DFT results

1. Si(CH3)2(N(CH3)2) adsorbed on W(110): rev-vdW-DF2 net Bader charge of the adsorbate -0.29 e, adsorption-induced work function change at a coverage of one adsorbate per 1.14 nm² -1.05 eV, highest harmonic vibrational frequency of the adsorbate 3039 cm-1
2. Al(CH3CH(CH2)CH3)(MeCp) adsorbed on Al/Sc-terminated Al3Sc(111): rev-vdW-DF2 (remark: some starts fell apart, so it may be short-lived) net Bader charge of the adsorbate -0.39 e, adsorption-induced work function change at a coverage of one adsorbate per 2.03 nm² -0.36 eV, highest harmonic vibrational frequency of the adsorbate 3116 cm-1
3. acetylacetone (enol) adsorbed on dried amorphous SiO2, with strained, exposed Si and 1.4 free OH per nm², associative (non-dissociative) adsorption at 0.69 nm⁻²: r2SCAN+rVV10 (remark: one small patch, and a learned potential made the glass; the surface is metastable, as it has a lower form; at best metastable, as a reacted form is lower in r2SCAN+rVV10) net Bader charge of the adsorbate 0.00 e, vacuum level shift ΔE_vac due to adsorption -0.71 eV
4. CHCHCHCHCCHC adsorbed on the Rh(111) surface: rev-vdW-DF2 net Bader charge of the adsorbate -0.69 e, adsorption-induced work function change at a coverage of one adsorbate per 1.01 nm² -0.94 eV, highest harmonic vibrational frequency of the adsorbate 3066 cm-1
5. CH2NH2 adsorbed on Al-terminated Al3Ta(110): rev-vdW-DF2 net Bader charge of the adsorbate -0.81 e, adsorption-induced work function change at a coverage of one adsorbate per 1.4 nm² -0.40 eV, highest harmonic vibrational frequency of the adsorbate 3372 cm-1
6. cyclic C(CH2CH3)(O)CHCHCHCH adsorbed on the Ru(0001) surface: rev-vdW-DF2 net Bader charge of the adsorbate -0.84 e, adsorption-induced work function change at a coverage of one adsorbate per 1.02 nm² -0.97 eV, highest harmonic vibrational frequency of the adsorbate 3050 cm-1
7. HfCpN adsorbed on Hf/N-terminated HfN(100): rev-vdW-DF2 (remark: the program warned about an electronic state) net Bader charge of the adsorbate -0.67 e, adsorption-induced work function change at a coverage of one adsorbate per 1.03 nm² 0.70 eV, highest harmonic vibrational frequency of the adsorbate 3148 cm-1
8. AlCpI adsorbed on Al-terminated Al3Ti(110): rev-vdW-DF2 net Bader charge of the adsorbate -0.72 e, adsorption-induced work function change at a coverage of one adsorbate per 1.4 nm² -0.20 eV, highest harmonic vibrational frequency of the adsorbate 3134 cm-1
9. GaEt3 adsorbed on hydroxylated wurtzite ZnO(0001), with 5.6 bridging OH per nm², coverage 0.92 per nm², intact: r2SCAN+rVV10 (remark: the slab has an unscreened polarization field; at best metastable, as a reacted form is lower in r2SCAN+rVV10; a bond of the surface opens) net Bader charge of the adsorbate -0.11 e, vacuum level shift ΔE_vac due to adsorption 1.43 eV
10. MgCp2 adsorbed on fluorinated α-Al2O3(0001), with 15.3 bridging F per nm², associative (non-dissociative) adsorption at 0.73 nm⁻²: r2SCAN+rVV10 net Bader charge of the adsorbate 0.02 e, vacuum level shift ΔE_vac due to adsorption 0.01 eV
11. AlH3F on Al/Rh-terminated RhAl(110): rev-vdW-DF2 net Bader charge of the adsorbate -0.09 e, adsorption-induced work function change at a coverage of one adsorbate per 1.01 nm² 0.13 eV, highest harmonic vibrational frequency of the adsorbate 1917 cm-1
12. SiI4 adsorbed on the clean anatase TiO2(101) surface, associative (non-dissociative) adsorption at 0.86 nm⁻²: r2SCAN+rVV10 (remark: at best metastable, as a reacted form is lower in r2SCAN+rVV10) net Bader charge of the adsorbate 0.38 e, vacuum level shift ΔE_vac due to adsorption 0.52 eV
13. CH3N(CH)CH3 adsorbed on the Co(0001) surface: rev-vdW-DF2 net Bader charge of the adsorbate -0.34 e, adsorption-induced work function change at a coverage of one adsorbate per 0.85 nm² -1.27 eV, highest harmonic vibrational frequency of the adsorbate 3025 cm-1
14. Mo(CO)6 adsorbed on TiN(111), with a full layer of NH in the places of the next N, coverage 1.08 per nm², intact: r2SCAN+rVV10 (remark: an idealized termination) net Bader charge of the adsorbate -0.13 e, adsorbate-induced work function change 0.54 eV
15. SiH4 on 4H-polytype SiC(000-1) whose top C atoms each carry one H, associative (non-dissociative) adsorption at 1.02 nm⁻²: r2SCAN+rVV10 net Bader charge of the adsorbate 0.00 e, vacuum level shift ΔE_vac due to adsorption 0.00 eV
16. Zr(NMe2)4 adsorbed on Ge(100)-(2×1), with one H on each dimer atom, associative (non-dissociative) adsorption at 0.78 nm⁻²: r2SCAN+rVV10 net Bader charge of the adsorbate 0.00 e, vacuum level shift ΔE_vac due to adsorption -0.24 eV
17. WCl6 adsorbate on a distorted, bare cubic TaN(100) slab, associative (non-dissociative) adsorption at 0.65 nm⁻²: r2SCAN+rVV10 (remark: the thin slab distorts; the surface is metastable, as it has a lower form; at best metastable, as a reacted form is lower in r2SCAN+rVV10) net Bader charge of the adsorbate -1.45 e, adsorbate-induced work function change 1.85 eV, adsorbate spin magnetic moment from Hirshfeld partitioning (absolute value) 1.88 μB
18. Si2Cl6 adsorption on Si(100)-2×1 with a single H on each atom of every dimer, associative (non-dissociative) adsorption at 0.85 nm⁻²: r2SCAN+rVV10 net Bader charge of the adsorbate -0.03 e, vacuum level shift ΔE_vac due to adsorption 0.05 eV
19. SiH2I2 on clean Cu(111), associative (non-dissociative) adsorption at 1.14 nm⁻²: r2SCAN+rVV10 (remark: partly dissociated, with a bond stretched by over 18%; at best metastable, as a reacted form is lower in r2SCAN+rVV10) net Bader charge of the adsorbate -0.34 e, adsorbate-induced work function change -0.43 eV
20. cyclo[C(CH2)CCHCHCH] adsorbed on Sc/Si-terminated ScSi(010) (axes c < a < b): rev-vdW-DF2 net Bader charge of the adsorbate -1.77 e, adsorption-induced work function change at a coverage of one adsorbate per 1.16 nm² 0.63 eV, highest harmonic vibrational frequency of the adsorbate 3113 cm-1
21. NH2 adsorbed on Ru/Si-terminated CsCl-type RuSi(110): rev-vdW-DF2 net Bader charge of the adsorbate -0.63 e, adsorption-induced work function change at a coverage of one adsorbate per 0.97 nm² -0.56 eV, highest harmonic vibrational frequency of the adsorbate 3450 cm-1
22. adsorbed Al(CH3)2 on the aluminum-terminated (001) surface of θ-phase CuAl2 precovered by 10.9 nitrogen atoms per square nanometer, lateral cell area: 1.46 nm²: rev-vdW-DF2 (remark: the surface itself rearranges; may include a further rebuilding of the surface) net Bader charge of the adsorbate 0.81 e, change in work function due to adsorption 0.13 eV, highest harmonic vibrational frequency of the adsorbate 3018 cm-1
23. HfCl4 on hydroxylated h-La2O3(0001) (10.0 OH/nm²), associative (non-dissociative) adsorption at 0.83 nm⁻²: r2SCAN+rVV10 (remark: one of several forms of this termination; the surface is metastable, as it has a lower form; a bond of the surface opens) net Bader charge of the adsorbate -0.33 e, vacuum level shift ΔE_vac due to adsorption 2.05 eV
24. MeOH adsorbed on bare C54-TiSi2(001), associative (non-dissociative) adsorption at 0.64 nm⁻²: r2SCAN+rVV10 (remark: the thin slab distorts; the surface is metastable, as it has a lower form) net Bader charge of the adsorbate -0.01 e, adsorbate-induced work function change -0.50 eV